Formula & Symmetry & System & Theory & Cell parameter a [Å] & Unit-cell parameter b [Å] & Lattice parameter c [Å] & Mass density [g cm⁻³] & Mean nearest-neighbor separation [Å] & Distance from iron to the closest atom in its first coordination shell [Å] \\
\hline
CoFe7B4 & Amm2 & at 9 GPa & GGA-PBEsol & 6.958 & 4.095 & 6.991 & 8.221 & 2.081 & 2.105 \\